DFT results

At the LDA level, polar orthorhombic (Pca21) Hf0.5Zr0.5O2 with Gd on 3.12% of the cation sites, Ga on 3.12% of the cation sites and compensating vacancies on 1.56% of the O sites (stress-free, one quasi-random Hf15Zr15GdGaO63 cell, single domain, axis 1 the long one and 3 along the polarization as counted from fluorite) (remark: not checked against measurements) shows a C44 of 77 GPa, a C55 of 79 GPa and a C66 of 119 GPa.
At the PBEsol level, polar orthorhombic (Pca21) ZrO2 with Ti on 12.5% of the cation sites ((001) film at 0% biaxial strain, one quasi-random Zr28Ti4O64 cell, single domain, axis 1 the long one and 3 along the polarization as counted from fluorite) (remark: not checked against measurements) shows a C44 of 74 GPa, a C55 of 66 GPa and a C66 of 109 GPa.
At the r²SCAN level, polar orthorhombic (Pca21) Hf0.5Zr0.5O2 with Ga on 3.12% of the cation sites and Ta on 3.12% of the cation sites (stress-free, one quasi-random Hf15Zr15GaTaO64 cell, single domain, axis 1 the long one and 3 along the polarization as counted from fluorite) (remark: not checked against measurements) shows a C44 of 86 GPa, a C55 of 82 GPa and a C66 of 121 GPa.
According to r²SCAN, polar orthorhombic (Pca21) Hf0.5Zr0.5O2 with Ge on 6.25% of the cation sites ((111) film at 0% biaxial strain, one quasi-random Hf15Zr15Ge2O64 cell, single domain, axis 1 the long one and 3 along the polarization as counted from fluorite) (remark: not checked against measurements) has a C44 of 83 GPa, a C55 of 57 GPa and a C66 of 102 GPa.
At the r²SCAN level, Gd/F co-substituted polar orthorhombic HfO2, Gd at 6.25% of the cation sublattice and F at 3.12% of the anion sublattice (stress-free, one quasi-random Hf30Gd2O62F2 cell, single domain, axis 1 the long one and 3 along the polarization as counted from fluorite) (remark: not checked against measurements) shows a C44 of 91 GPa, a C55 of 85 GPa and a C66 of 126 GPa.
At the LDA level, polar orthorhombic HfO2 (space group 29) with cation-site Sr at 6.25% and compensating O vacancies on 3.12% of the O sublattice (stress-free, one quasi-random Hf30Sr2O62 cell, single domain, axis 1 the long one and 3 along the polarization as counted from fluorite) (remark: not checked against measurements) shows a C44 of 90 GPa, a C55 of 85 GPa and a C66 of 114 GPa.
At the LDA level, polar orthorhombic HfO2 (space group 29) with cation-site Ba at 3.12% and compensating O vacancies on 1.56% of the O sublattice ((111) film at -3% biaxial strain, one quasi-random Hf31BaO63 cell, single domain, axis 1 the long one and 3 along the polarization as counted from fluorite) (remark: not checked against measurements) shows a C44 of 96 GPa, a C55 of 106 GPa and a C66 of 139 GPa.
At the r²SCAN level, polar orthorhombic (Pca21) HfO2 with Sr on 6.25% of the cation sites and compensating vacancies on 3.12% of the O sites ((001) film at 0% biaxial strain, one quasi-random Hf30Sr2O62 cell, single domain, axis 1 the long one and 3 along the polarization as counted from fluorite) (remark: not checked against measurements) shows a C44 of 90 GPa, a C55 of 76 GPa and a C66 of 107 GPa.
At the r2SCAN+rVV10 level, polar orthorhombic Hf0.5Zr0.5O2 (space group 29) with cation-site La at 6.25% and compensating O vacancies on 1.56% of the O sublattice ((111) film at 0% biaxial strain, one quasi-random Hf15Zr15La2O63 cell, single domain, axis 1 the long one and 3 along the polarization as counted from fluorite) (remark: not checked against measurements) shows a C44 of 87 GPa, a C55 of 81 GPa and a C66 of 114 GPa.
At the r2SCAN+rVV10 level, polar orthorhombic HfO2 (space group 29) with cation-site Mg at 3.12% and compensating O vacancies on 1.56% of the O sublattice ((111) film at -3% biaxial strain, one quasi-random Hf31MgO63 cell, single domain, axis 1 the long one and 3 along the polarization as counted from fluorite) (remark: not checked against measurements) shows a C44 of 95 GPa, a C55 of 101 GPa and a C66 of 139 GPa.
At the PBEsol level, polar orthorhombic (Pca21) HfO2 with La on 6.25% of the cation sites, Al on 6.25% of the cation sites and compensating vacancies on 3.12% of the O sites (stress-free, one quasi-random Hf28La2Al2O62 cell, single domain, axis 1 the long one and 3 along the polarization as counted from fluorite) (remark: not checked against measurements; the polar phase is strongly distorted) shows a C44 of 63 GPa, a C55 of 52 GPa and a C66 of 79 GPa.
According to PBEsol, polar orthorhombic (Pca21) ZrO2 with Mg on 3.12% of the cation sites and W on 3.12% of the cation sites (stress-free, one quasi-random Zr30MgWO64 cell, single domain, axis 1 the long one and 3 along the polarization as counted from fluorite) (remark: not checked against measurements) has a C44 of 78 GPa, a C55 of 79 GPa and a C66 of 113 GPa.
At the r2SCAN+rVV10 level, polar orthorhombic ZrO2 (space group 29) with cation-site Mn at 6.25% and compensating O vacancies on 3.12% of the O sublattice (stress-free, one quasi-random Zr30Mn2O62 cell, single domain, axis 1 the long one and 3 along the polarization as counted from fluorite) (remark: not checked against measurements) shows a C44 of 75 GPa, a C55 of 73 GPa and a C66 of 105 GPa.
At the HSE06 level, polar orthorhombic Hf0.5Zr0.5O2 (space group 29) with a cation-site Ti fraction of 6.25% (stress-free, one quasi-random Hf15Zr15Ti2O64 cell, single domain, axis 1 the long one and 3 along the polarization as counted from fluorite) (remark: not checked against measurements) shows a C44 of 89 GPa, a C55 of 71 GPa and a C66 of 119 GPa.
At the HSE06 level, polar orthorhombic ZrO2 (space group 29) with a cation-site C fraction of 3.12% (stress-free, one quasi-random Zr31CO64 cell, single domain, axis 1 the long one and 3 along the polarization as counted from fluorite) (remark: not checked against measurements) shows a C44 of 81 GPa, a C55 of 75 GPa and a C66 of 110 GPa.
At the r2SCAN+rVV10 level, polar orthorhombic ZrO2 (space group 29) with cation-site Ca at 3.12% and compensating O vacancies on 1.56% of the O sublattice ((111) film at 0% biaxial strain, one quasi-random Zr31CaO63 cell, single domain, axis 1 the long one and 3 along the polarization as counted from fluorite) (remark: not checked against measurements) shows a C44 of 83 GPa, a C55 of 81 GPa and a C66 of 114 GPa.
According to r2SCAN+rVV10, Ta/N co-substituted polar orthorhombic ZrO2, Ta at 6.25% of the cation sublattice and N at 3.12% of the anion sublattice (stress-free, one quasi-random Zr30Ta2O62N2 cell, single domain, axis 1 the long one and 3 along the polarization as counted from fluorite) (remark: not checked against measurements) has a C44 of 88 GPa, a C55 of 89 GPa and a C66 of 125 GPa.
At the HSE06 level, polar orthorhombic HfO2 (space group 29) with cation-site Ni at 9.38% and compensating O vacancies on 4.69% of the O sublattice (stress-free, one quasi-random Hf29Ni3O61 cell, single domain, axis 1 the long one and 3 along the polarization as counted from fluorite) (remark: not checked against measurements) shows a C44 of 69 GPa, a C55 of 70 GPa and a C66 of 88 GPa.
According to PBEsol, polar orthorhombic (space group No. 29, Pca2_1) Hf0.5Zr0.5O2 containing V on 12.5% of cation sites and compensating cation-site vacancies on 3.12% of cation sites (stress-free, one quasi-random Zr14Hf13V4O64 cell, single domain, axis 1 the long one and 3 along the polarization as counted from fluorite) (remark: not checked against measurements) has a C44 of 55 GPa, a C55 of 25 GPa and a C66 of 70 GPa.
According to r²SCAN, polar orthorhombic HfO2 (space group 29) with cation-site In at 12.5% and compensating O vacancies on 3.12% of the O sublattice (stress-free, one quasi-random Hf28In4O62 cell, single domain, axis 1 the long one and 3 along the polarization as counted from fluorite) (remark: not checked against measurements) has a C44 of 82 GPa, a C55 of 71 GPa and a C66 of 108 GPa.
According to PBEsol, polar orthorhombic Hf0.5Zr0.5O2 (space group 29) with a cation-site Ti fraction of 6.25% ((001) film at 0% biaxial strain, one quasi-random Hf15Zr15Ti2O64 cell, single domain, axis 1 the long one and 3 along the polarization as counted from fluorite) (remark: not checked against measurements) has a C44 of 83 GPa, a C55 of 80 GPa and a C66 of 123 GPa.
At the LDA level, polar orthorhombic HfO2 (space group 29) with a cation-site Ce fraction of 6.25% ((001) film at +3% biaxial strain, one quasi-random Hf30Ce2O64 cell, single domain, axis 1 the long one and 3 along the polarization as counted from fluorite) (remark: not checked against measurements) shows a C44 of 86 GPa, a C55 of 68 GPa and a C66 of 102 GPa.
According to r²SCAN, Sc/F co-substituted polar orthorhombic Hf0.5Zr0.5O2, Sc at 6.25% of the cation sublattice and F at 3.12% of the anion sublattice (stress-free, one quasi-random Hf15Zr15Sc2O62F2 cell, single domain, axis 1 the long one and 3 along the polarization as counted from fluorite) (remark: not checked against measurements) has a C44 of 89 GPa, a C55 of 86 GPa and a C66 of 124 GPa.
At the LDA level, polar orthorhombic (Pca2_1) ZrO2, Al on 6.25% of cation sites, compensating O vacancies on 1.56% of O sites, uncompensated O vacancies on 3.12% of O sites (stress-free, one quasi-random Zr30Al2O61 cell, single domain, axis 1 the long one and 3 along the polarization as counted from fluorite) (remark: not checked against measurements) shows a C44 of 73 GPa, a C55 of 64 GPa and a C66 of 105 GPa.